Calculated properties

Ni6Zn2C (space group No. 123)
functional: HSE06 hybrid DFT
DOS near EF (about ±0.4 eV): 0.254 states/eV per atom